We ran r2SCAN meta-GGA on Si₂GeN₄ (P1, triclinic) (+1% uniaxial strain along [010], other dimensions held) and found that its strain energy is 1.299 meV atom⁻¹ and its σ (uniaxial, tension positive) is 3.760 GPa.